{"formula": "clean RuAl(110)", "case": "surface Ru atom (bonded to 6 Al and 4 Ru, and to Cl and W of the adsorbate; 0.2 Å above the adsorbate-free surface's top heavy atom; one of 2 alike) beside intact adsorbed WOCl4, adsorbate coverage of 1.00 per nm²", "xc": "r2SCAN+rVV10", "remark": "at best metastable, as a reacted form is lower", "shortest Ru–Al bond length [angstrom]": 2.54, "longest Ru–Al bond [angstrom]": 2.71, "minimum Ru–Ru bond length [angstrom]": 2.92, "upper end of the Ru–Ru bond-length range [angstrom]": 3.13, "interatomic distance of the Ru-Cl bond (substrate to adsorbate) [angstrom]": 2.41, "interatomic distance of the Ru-W bond (substrate to adsorbate) [angstrom]": 2.91}